DFT results

Q: What does PET-OMat-S (machine-learned potential) give for Sc₂GeSe₄ [P1, no. 1] (61% unlike-species pairs, P1 ordering)?
A: The isotropic aggregate V_S is 2.355 km s⁻¹ and the θ_D^el is 268.0 K.

Q: What does PBEsol give for Al₃NiMn₂ [P4/mmm, no. 123]?
A: The average volume per atom is 12 Å³/atom.

Task: estimate the PBEsol result for In₂AlN₃ [Cmc2₁, no. 36] (remark: doubtful).
Answer: static dielectric constant κ 12

Q: What does r2SCAN+D4 give for C₁₀H₈N₂S₂ [P2₁/c, no. 14] (at 1.5 GPa)?
A: The calculated bandgap energy is 2.8 eV.

Task: estimate the PBEsol result for Cu₂Ba₂AsSbF₂ [P4mm, no. 99] (+2.4% equibiaxial strain in (001)).
Answer: average volume per atom 21 Å³/atom

Task: estimate the r2SCAN result for NbLu₂LaO₇ [Cmcm, no. 63].
Answer: average volume per atom 13 Å³/atom

Q: What does HSE06 give for GaAu₄Mg₃ [P4/mmm, no. 123]?
A: The formation energy from the elements is -0.5 eV per atom.

Q: What does rSCAN give for ZrSe₂ [R3̄m, no. 166] (using the ZrS₂ cell parameters)?
A: The density of electronic states g(E) within roughly 0.2 eV on either side of the Fermi level is 0.060 states/eV per atom.